Computed values

| Compound | System | Theory | Remark | Al 2p3/2 core-level shift with respect to the substrate line [eV] | Initial-state term of ΔEB(Al 2p3/2) relative to the substrate line [eV] | Relaxation contribution to the Al 2p3/2 chemical shift with respect to the substrate peak [eV] |
|---|---|---|---|---|---|---|
| AlN(10-10), with one NH2 on each top Al and one H on each top N | Al atom (in CH6AlN2; bonded to N and C, and to 2 N of the surface) of the adsorbed product of the step N-AlMe2* + N2H4 → N-AlMe(NHNH2)* + CH4 (earlier: AlMe3 monomer binds at N-H and loses Me as CH4), coverage 1.08 per nm² | r²SCAN ΔSCF on r²SCAN+rVV10 geometries | its lab check passed, but had no case like this; the product may have lower forms | -0.14 | -0.52 | 0.38 |